Ta$_{5}$Ru$_{6}$Sn [P2/m, monoclinic] | r2SCAN | computed band gap with spin-orbit coupling 0.00 eV
CaPt$_{2}$GeSi [P4/nmm, tetragonal] | r2SCAN | computed band gap with spin-orbit coupling 0.00 eV
Ca$_{4}$Ir$_{3}$ [C2/c, monoclinic] | r2SCAN | computed band gap with spin-orbit coupling 0.00 eV
Hf$_{2}$NiSi [P2$_{1}$/m, monoclinic] | r2SCAN | computed band gap with spin-orbit coupling 0.00 eV
ScHf$_{6}$N [C2/c, monoclinic] | r2SCAN | computed band gap with spin-orbit coupling 0.00 eV
IrPd$_{2}$Ga$_{8}$ [C2/m, monoclinic] | r2SCAN | computed band gap with spin-orbit coupling 0.00 eV
Sr$_{3}$Hf$_{2}$ZrAs$_{6}$ [C2/m, monoclinic] | r2SCAN | computed band gap with spin-orbit coupling 0.00 eV
FrAuGa [Cmce, orthorhombic] | r2SCAN | computed band gap with spin-orbit coupling 0.00 eV
Sc$_{3}$Ni$_{4}$Sn$_{2}$ [P-3m1, trigonal] | r2SCAN | computed band gap with spin-orbit coupling 0.00 eV
PaRuRh$_{2}$H [P4/mmm, tetragonal] | r2SCAN | computed band gap with spin-orbit coupling 0.00 eV
Bi$_{5}$Cu$_{2}$O$_{12}$ [C2/m, monoclinic] | r²SCAN+U | computed band gap with spin-orbit coupling 0.00 eV